HSE06 ΔSCF on r2SCAN geometries gives interstitial nitrogen in α-aluminum oxide (charge -1, atom: N with 1 O at 1.50 Å and 3 Al at 1.84 to 1.90 Å, part of the defect) (remark: such values missed their lab check) a ΔEB(N 1s) relative to N_O (q = -1) of 2.09 eV.

r2SCAN+rVV10 predicts that an O atom (bonded to O, and to Ru of the surface; one of 2 alike) of intact adsorbed O3 on Ru(0001), with a full layer of H in fcc hollows (coverage 0.99 per nm²) (remark: at best metastable, as a reacted form is lower; a bond of the surface opens) has an interatomic distance between bonded O atoms of 1.42 Å, an O–Ru(surf) bond length of 2.02 Å and a vertical distance above the highest heavy atom of the adsorbate-free surface of 2.0 Å.

ωB97M-V/SMD//B3LYP-D4 predicts that the aqueous cleavage of the Al-N bond of Al(OH)2(H2O)-NHAl(OH)2(H2O) (a cluster model of AlN) by H2O2 (keeping its O-O bond) (3 further explicit waters, etchant at 1 mol/L, a path on which the metal first binds the new group) (remark: this method missed its lab check; includes the metal's uptake of water; the metal may hold too few waters; forms with a further bridge, which can be much lower, were left out) has a Gibbs free energy change from the separated reactants to the product complex at 25 °C of -24.0 kJ/mol.

PBEsol on HSE06 geometries predicts that a defect pair of a silicon vacancy and interstitial hydrogen in silicon (charge -1, spin 1, about C3v symmetry, nucleus: Si with 4 Si at 2.36 to 2.37 Å, 3.98 Å from the atom with the most spin, mean of 6 alike) (remark: the ground state is unsure; the isotropic part lacks core polarization) has a ²⁹Si isotropic hyperfine coupling constant of -10.1 MHz and a ²⁹Si anisotropic HFCC A_aniso (A∥ = A_iso + 2A_aniso) of -1.80 MHz.

harmonic transition-state theory on rev-vdW-DF2 gives Mo(acac)2 → Mo(acac) + acac (all species adsorbed on Mo(321)) (acac: acetylacetonate) (remark: this method missed its lab check on barriers; an earlier saddle may be higher) a log10(k1/s⁻¹), forward step, T = 200 °C of 9.8, a log10(k1/s⁻¹), forward step, T = 300 °C of 10.7, a log10(k1/s⁻¹), forward step, T = 400 °C of 11.3 and a 300 °C reverse rate constant per site at unit coverages, log10(k/s⁻¹) of 3.4.

HSE06 (relaxed in HSE06) predicts that H interstitial in amorphous InGaZnO4 (cooling rate 3 K/ps) (mean over sites) (remark: a learned potential made the glass; not checked against measurements) has a minimum single-hop proton migration barrier to another O, q = +1 of 0.67 eV.

scalar-relativistic r2SCAN gives an isolated neutral He–Ti atom pair (lowest electronic state found, the interaction energy over the bare nuclei's repulsion) (remark: not checked against measurements; r2SCAN's free Ti atom has a configuration that isn't the lowest in CCSD(T)) a Coulomb screening function at an internuclear distance of 1.6 Å of 0.00215, a Coulomb screening function at an internuclear distance of 1.8 Å of 0.00104, a Coulomb screening function at an internuclear distance of 2 Å of 0.000609, a Coulomb screening function at an internuclear distance of 2.2 Å of 0.000437 and a Coulomb screening function at an internuclear distance of 2.4 Å of 0.000343.

rev-vdW-DF2//r2SCAN+rVV10 gives the reaction O-WF5* + NH3 → O-WF4(NH2)* + HF (co-reactant's ligand exchange; following O-H* + WF6 → O-WF5* + HF; the grafted W is bonded to one O of the surface) on α-cristobalite SiO2(101) with 4.9 single silanols per nm² (1.63 nm² cell) (remark: r2SCAN+rVV10 missed its lab check on barriers; a higher saddle may lie on the way; a lower path may exist) an energy barrier measured from the adsorbed state of 0.95 eV, a ΔE‡ measured from the infinitely separated reactants of 0.29 eV and an activation energy of the reverse reaction starting from an intermediate of 0.47 eV.

HSE06 ΔSCF on r2SCAN geometries predicts that B on Si's site next to P on Si's site in 4H-SiC (P63mc) (4H polytype, charge 0, on the Si site with 4 C at 1.89 to 1.90 Å and the Si site with 4 C at 1.88 to 1.89 Å, atom: B with 4 C at 1.74 to 1.84 Å, part of the defect) (remark: such values missed their lab check, which had only other elements) has a ΔEB(B 1s) relative to B_Si (q = -1) of 0.52 eV.

scalar-relativistic r2SCAN gives an isolated pair of neutral Ge and Ta atoms (lowest electronic state found) an energy gap between the two lowest electronic configurations found at 0.6 Å of 0.35 eV, an energy gap between the two lowest electronic configurations found at 0.9 Å of 0.50 eV, an energy gap between the two lowest electronic configurations found at 1 Å of 0.32 eV, an energy gap between the two lowest electronic configurations found at 1.3 Å of 0.92 eV, an energy gap between the two lowest electronic configurations found at 1.4 Å of 0.37 eV and an energy gap between the two lowest electronic configurations found at 1.5 Å of 0.28 eV.

harmonic transition-state theory on r2SCAN+rVV10//rev-vdW-DF2 gives the CH3C(CH)C(CH2)CH3* → CH3C(C)C(CH2)CH3* + H* step on ruthenium/silicon-terminated CsCl-type RuSi(110) (remark: the same calculation in rev-vdW-DF2 missed its lab check on barriers) a log10(k1/s⁻¹), forward step, T = 200 °C of 9.5, a log10(k1/s⁻¹), forward step, T = 300 °C of 10.3, a log10(k1/s⁻¹), forward step, T = 400 °C of 11.0 and a 300 °C reverse rate constant per site at unit coverages, log10(k/s⁻¹) of 10.3.

PW6B95-D3(BJ)//ωB97X-D3(BJ) gives the gas-phase ligand exchange WF6 + Al(CH3)3 → W(CH3)F5 + Al(CH3)2F (remark: not checked against measurements) an enthalpy of reaction at 298 K of -31.4 kJ/mol.

r2SCAN predicts that a near-interface C dangling bond with three Si neighbours in SiO2 on the polar 4H-SiC surfaces (0.9 Å into the 4H-SiC from interface 2, the C face, (000-1), of 4H-SiC against SiO2, Fermi level at the VBM of 4H-SiC, against H2 molecules) (remark: one site in one model; not checked against measurements) has a defect formation energy from the H-passivated site, charge state 0 of 2.04 eV and a defect formation energy from the H-passivated site, charge state -1 of 3.52 eV.

RPBE//rev-vdW-DF2 gives CH3NC(CH3)NCH2 adsorbed on Al/Rh-terminated RhAl(110) (remark: the same calculation in rev-vdW-DF2 missed its lab check on binding energies) a G_ads (harmonic), 10 Pa, 200 °C of 0.37 eV, a G_ads (harmonic), 10 Pa, 300 °C of 0.67 eV and a G_ads (harmonic), 10 Pa, 400 °C of 0.97 eV.

r2SCAN molecular dynamics predicts that one impact of a neutral 5 eV Ar atom on graphite(0001) slab (incident at 45° from the normal, on a line that passes 1.47 Å from C at the top and 0.92 Å from C at the top, slab at 0 K, depths below the host's highest atom, negative above it) (remark: the total energy wasn't well conserved; one trajectory, not a mean) has a ΔE_pot(t = 80.6 fs) of 1.59 eV, a ΔE_pot(t = 98.8 fs) of 1.30 eV, a ΔE_pot(t = 117 fs) of 1.23 eV, a ΔE_pot(t = 135.2 fs) of 1.45 eV, a ΔE_pot(t = 153.3 fs) of 0.89 eV and a ΔE_pot(t = 194.9 fs) of 0.38 eV.

r2SCAN gives tellurium on the oxygen site in monoclinic hafnia (in its lowest form at each charge) (remark: the supercell may bias an open shell's anisotropy; not checked against measurements) a slope of defect formation energy vs. (001) biaxial tensile strain, charge state -1, Fermi level at VBM of -487 meV/% and a formation energy change per unit tensile strain under [100] uniaxial stress, q = -1, EF at the valence band maximum of -134 meV/%.

ωB97X-D3(BJ) predicts that gaseous SbO2(OH) (name: hydroxodioxoantimony) has a ZPVE of 0.514 eV, a lowest harmonic frequency of 179 cm-1 and a highest harmonic frequency of 3832 cm-1.

PBEsol gives tetragonal (P42/nmc) Hf0.5Zr0.5O2 (clamped to the polar phase's (011) plane at -3% biaxial strain, in its own lowest orientation, one quasi-random Hf16Zr16O64 cell) (remark: not checked against measurements; the tetragonal cell is distorted, and is tetragonal only on average) a shortest lattice parameter of the pseudocubic cell of 5.085 Å, a middle pseudocubic lattice parameter of 5.133 Å and a longest cell edge in the pseudocubic setting of 5.375 Å.

LAK + Boltzmann transport with a constant mean free path predicts that NaCl-type yttrium monoselenide (r2SCAN structure) (remark: the same calculation in r2SCAN missed its lab check; the lattice has imaginary phonons at 295 K in one or more functionals) has a 295 K Hall concentration (unsigned, from the mean Hall coefficient) of 2.61 ×10²² cm⁻³ and a Hall mobility per nanometre of carrier mean free path (T = 295 K) of 2.24 cm²/(V s).

HSE06 on r2SCAN geometries gives an O atom (bonded to 4 In at 2.13 to 2.30 Å) in amorphous In-Ga-Zn oxide (In:Ga:Zn = 5:1:3) (defect-free, quenched sample 2) (remark: such values missed their lab check; a learned potential made the glass) a NQCC C_Q for ¹⁷O of -2.94 MHz.

ωB97M-V/SMD//B3LYP-D4 predicts that the aqueous cleavage of the Ge-O bond of GeH2(SiH3)-OH (a cluster model of SiGe) by acid hydrolysis with H3O⁺ (3 further explicit waters, etchant at 1 mol/L, associative path) (remark: this method missed its lab check; no saddle was found, so a constrained structure stands in for it) has a ΔE(TS2, Ge–O cleavage) relative to separated reactants of -26.9 kJ/mol.

transition-state theory on optB88-vdW//r2SCAN+rVV10 gives the reaction Ru(tmm)(CO)3 → Ru(tmm)(CO)2* + CO (Ru(tmm)(CO)3 = tricarbonyl(trimethylenemethane)ruthenium) at a full inhibitor layer of acetic acid (bound by AcOH + OH* → C2H3O2* + H2O; 4.1 per nm²) on amorphous MoO3 surface bearing 4.1 OH groups per square nanometer, a model of the native oxide on Mo metal (1.46 nm² cell, gas at 10 Pa) (remark: not checked against measurements; a structure isn't fully relaxed; from a constrained structure, not a true saddle; one patch of a glass that a learned potential made; the reference layer relaxed to a lower form; with estimated vibrations) an Arrhenius activation energy for reaction from the adsorbed state (250 °C) of 1.66 eV, a base-10 logarithm of the unimolecular rate constant from the adsorbed state in s⁻¹ at 250 °C of -2.5 and a log10(k_rev/s⁻¹) at 250 °C of 6.6.

HISS predicts that near-interface regular Si–O bond, a-La2O3 on a-SiO2 (2.7 Å into the amorphous SiO2 from interface 1, total charge 0, reaction: Si-O + a free H atom → Si• + H-O) (remark: one path at one site in one model; an end point may not be fully relaxed; may include a change elsewhere in the stack; more than one step, with one saddle converged; not checked against measurements) has an energy of the transition state relative to the neutral site alone and a free H atom of 0.35 eV.

r2SCAN with HSE06 band edges predicts that magnesium on the zirconium site in ferroelectric orthorhombic zirconium dioxide (in the growth that favours it most, with chemical potentials relative to the elements of -4.85 eV for Mg and -8.99 eV for Zr) (remark: not checked against measurements) has an E_f(q = 0, EF = E_VBM) of 3.03 eV, an E_f(q = -1, EF = E_VBM) of 4.47 eV, an E_f(q = -2, EF = E_VBM) of 5.60 eV and a defect formation energy at mid-gap of 0.10 eV.

transition-state theory on r2SCAN+rVV10 gives the reaction O-H* + RuO4 → O* and (RuO4·H)* on disordered RuO2 layer on Ru(0001), with 3.8 OH per nm² (a model of ruthenium's native oxide) (1.57 nm² cell, gas at 10 Pa) (remark: this method missed its lab check on sticking probabilities; a structure isn't fully relaxed; includes a rearrangement of the surface; its electronic state is in doubt; one patch of a glass that a learned potential made; other bonds change too; with estimated vibrations) a log10 of the frequency factor for reaction of the adsorbed molecule in s⁻¹ at 250 °C of 13.0 and a base-10 logarithm of the unimolecular rate constant from the adsorbed state in s⁻¹ at 250 °C of 4.6.

optB88-vdW//r2SCAN+rVV10 predicts that the reaction MoO2Cl2 → MoO2Cl* + Cl* on bare TiN(100) (1.16 nm² cell) (remark: r2SCAN+rVV10 missed its lab check on barriers) has a reaction barrier from the adsorbed state of 0.88 eV and a transition-state level, with the zero of energy at the separated reactants of -3.48 eV.

r2SCAN predicts that an In atom (bonded to 5 O; 3.99 Å from the defect) at interstitial H (charge -1; as a hydroxyl; nearest metals Zn at 2.2 Å, In at 2.6 Å, Zn at 2.9 Å, In at 3.1 Å and In at 3.1 Å) in indium zinc oxide (amorphous, 2 In per 1 Zn) (remark: not checked against measurements; a learned potential made the glass; the structure isn't a minimum in HSE06; it may ionize in a larger cell; metals trap two of the electrons, and in HSE06 such forms are almost never as stable as charge +1; includes a lasting rearrangement of the glass; without the cell's charged background, about 0.2 eV higher per unit of positive charge; with the core hole its sign may differ) has an initial-state In 1s core-level shift (CLS) from the mean In binding energy in the defect-free film of 0.01 eV and an initial-state contribution to the In 1s binding energy shift, referenced to the same atom with no defect present of -0.20 eV.

PBE0-D3(BJ)//ωB97X-D3(BJ) predicts that the oxo-transfer reaction CuCl + N2O → CuOCl + N2 in the gas phase (remark: the same calculation in ωB97M-V missed its lab check on transition metals' reaction enthalpies) has an enthalpy of reaction at 298 K of -8.6 kJ/mol.

r2SCAN + T-matrix and Boltzmann transport predicts that antimony on the phosphorus site in indium phosphide (neutral) (remark: this method missed its lab check) has a critical defect concentration for a 10% drop in κL at 300 K of 2.2e+18 cm⁻³ and a critical defect concentration for a 50% drop in κL at 300 K of 6e+19 cm⁻³.

r2SCAN gives a Zn atom (bonded to 5 O; 3.31 Å from the defect) at interstitial H (charge -1; as H on metal; nearest metals Zn at 1.6 Å, Zn at 1.7 Å, Zn at 2.4 Å, Zn at 2.6 Å and Zn at 3.1 Å) in amorphous In-Zn oxide (In:Zn = 1:5) (remark: such values missed their lab check; a learned potential made the glass; usually not the lowest form at this charge) a ⁶⁷Zn quadrupole coupling constant (C_Q) of 22.3 MHz and an EFG asymmetry parameter η of 0.51.

PBE0-D3(BJ)//ωB97X-D3(BJ) predicts that YI2(OH)(g) dissociating to YI2(g) and OH(g) (remark: not checked against measurements) has a BDE(0 K) of 5.47 eV.

PBEsol + Boltzmann transport predicts that L12 Al3Zr(111) with a flat, clean surface (primitive surface cell) (remark: the same calculation in r2SCAN missed its lab check on pure metals) has a fraction of drift momentum lost in surface scattering, 1 - p (0 if specular) of 0.495, a (ρ_film − ρ0)·t/2 for a thick film with two identical surfaces of 8.53 μΩ cm nm, a complement of the specularity parameter, 1 - p, before structural relaxation (0 for specular scattering) of 0.517 and an excess resistivity × film thickness per surface, thick-film limit, assuming completely diffuse surface scattering of 17.23 μΩ cm nm.